Simulation summary

Formula  Symmetry  System  Theory  Remark  Energy of substitution [eV]
Sr3InRhO6  R-3c  point defect Ni(Rh), 1/4 substitution  r2SCAN+rVV10  doubtful: the run may have ended in a false, metastable or unconverged electronic or spin state  0.26
PtAg3  P-6m2  point defect Ga(Pt), 1/9 substitution  PBEsol  -  -0.55
A15 Mo3Ge  -  point defect Co(Ge), 1/8 substitution  MACE-MPA-0 (machine-learned potential)  -  0.89
Pb3Sn2S4Se  C2  point defect Cu(Pb) (site 3 of 3), 1/15 substitution  r2SCAN+SOC  doubtful: it includes the strain energy of another functional's geometry  0.98